Calculated properties

## migration of In atoms through the bulk ruthenium lattice
DFT (PBEsol) results
remark: the same calculation in r2SCAN missed its lab check
energy barrier for migration of the pair formed by In on a Ru site and a Ru vacancy: 2.56 eV